Computed values

SbBO3 (C2/c) by r²SCAN+rVV10 -> dNN(B–O) 1.36 Å, dNN(Sb–O) 1.97 Å
NaSr2LaS4 (P2/m) by r²SCAN+rVV10 -> dNN(La–S) 2.87 Å, dNN(Na–S) 2.92 Å, dNN(Sr–S) 2.96 Å
RbMgPuTe3 (P21/m) by r²SCAN+rVV10 -> dNN(Mg–Te) 2.73 Å, dNN(Pu–Te) 3.10 Å, dNN(Rb–Te) 3.64 Å
RbNpCl6 (P-31c) by r²SCAN+U -> dNN(Np–Cl) 2.53 Å, dNN(Rb–Cl) 3.37 Å
NaHgIF2 (P21/m) by r²SCAN+rVV10 -> dNN(Hg–F) 2.18 Å, dNN(Na–F) 2.23 Å, dNN(Hg–I) 2.64 Å
KNaTeO3 (P-3) by DFT (r2SCAN) -> dNN(Te–O) 1.86 Å, dNN(Na–O) 2.37 Å, dNN(K–O) 2.68 Å
Ca2MgIr4Ge3 (P-4m2) by DFT (r2SCAN) -> dNN(Ir–Ge) 2.44 Å, dNN(Mg–Ir) 2.56 Å, dNN(Ca–Ir) 3.17 Å
Li3Mg5GeBi3 (R3m) by r²SCAN+rVV10 -> dNN(Mg–Ge) 2.71 Å, dNN(Li–Ge) 2.72 Å, dNN(Li–Bi) 2.88 Å, dNN(Mg–Bi) 2.88 Å
Rb4InU3O12 (I4/mmm) by r²SCAN+U -> dNN(U–O) 2.02 Å, dNN(In–O) 2.19 Å, dNN(Rb–O) 3.03 Å
YSc3O (P21/c) by DFT (r2SCAN) -> dNN(Sc–O) 2.19 Å, shortest Y–Y distance 3.31 Å
LaRhSi (Pnma) by DFT (r2SCAN) -> dNN(Rh–Si) 2.42 Å, dNN(La–Rh) 3.01 Å
scandium monotelluride (ScTe) (P4/nmm) by r²SCAN+rVV10 -> dNN(Sc–Te) 2.91 Å
PdAgAuBi (F-43m) by DFT (r2SCAN) -> dNN(Ag–Au) 2.93 Å, dNN(Pd–Bi) 2.93 Å
LiHoS2 (R-3m) by DFT (r2SCAN) -> dNN(Ho–S) 2.72 Å, dNN(Li–S) 2.73 Å
NaEuHfNbO6 (F-43m) by DFT (r2SCAN) -> dNN(Nb–O) 1.98 Å, dNN(Hf–O) 2.06 Å, dNN(Eu–O) 2.85 Å, dNN(Na–O) 2.85 Å
Rb2(PF6)F2 (C2/m) by DFT (r2SCAN) -> dNN(P–F) 1.61 Å, shortest F–F distance 1.98 Å, dNN(Rb–F) 2.68 Å